Simulation summary

[PBEsol on r2SCAN+rVV10 geometries] m-Hf0.5Zr0.5O2 (001) slab in vacuum (P21/c, 6 cation layers), Hf and Zr in alternate planes, 2×1 cell, bare, doped with 1 La for Hf and 1 interstitial H per 53 Å² cell, dopants in the second cation layer at the face with the lower vacuum level before doping (remark: the same calculation in r2SCAN+rVV10 missed its lab check; includes a move of the H to the surface): ΔE_seg referenced to the film's central layers (negative if exothermic) = -0.187 eV per La